Computed values

Calculations on rhombohedral Nd$_2$Zn$_{15}$Ge$_2$ (R-3m) with r2SCAN yield a density of states at the Fermi energy of 0.23 per eV per atom.
With r2SCAN+rVV10, we obtain for tetragonal Th$_3$PaSe$_4$ (I4/mmm) a density of states at the Fermi energy of 0.86 per eV per atom.
Calculations on tetragonal YAuO (P4/nmm) with r2SCAN yield a density of states at the Fermi energy of 0.048 per eV per atom.
With r2SCAN, we obtain for orthorhombic AgAu$_2$ (Pnma) a density of states at the Fermi energy of 0.25 per eV per atom.
Calculations on rhombohedral Sc$_4$HfZr$_3$N$_8$ (R-3m) with r2SCAN yield a density of states at the Fermi energy of 0.24 per eV per atom.
With r2SCAN, we obtain for Sr5Ge4 (Pnma) a density of states at the Fermi energy of 0.51 per eV per atom.
With r2SCAN+rVV10, we obtain for monoclinic Cs$_3$As$_2$ (C2/c) a density of states at the Fermi energy of 0.47 per eV per atom.
With r2SCAN, we obtain for orthorhombic LaAg$_2$Al (Pnma) a density of states at the Fermi energy of 0.58 per eV per atom.
Calculations on orthorhombic W$_2$MoCoB$_3$ (Cmcm) with r2SCAN yield a density of states at the Fermi energy of 0.42 per eV per atom.
Calculations on RbNaCuF6 (Ima2) with r2SCAN yield a density of states at the Fermi energy of 0.66 per eV per atom.
Calculations on orthorhombic BaMg$_3$In$_3$ (Pmmn) with r2SCAN yield a density of states at the Fermi energy of 0.35 per eV per atom.
With r2SCAN, we obtain for tetragonal PtGaO$_4$ (I4$_1$md) a density of states at the Fermi energy of 0.14 per eV per atom.
Calculations on Sr5La5CuNi4O20 (P1) with r2SCAN+U yield a density of states at the Fermi energy of 0.016 per eV per atom.
Calculations on Mg15Sn (P-6m2) with r2SCAN yield a density of states at the Fermi energy of 0.40 per eV per atom.
Calculations on CrMo2S4 (C2/c) with r2SCAN yield a density of states at the Fermi energy of 0.13 per eV per atom.
With r2SCAN, we obtain for κ-Zr$_9$Mo$_4$Fe a density of states at the Fermi energy of 0.94 per eV per atom.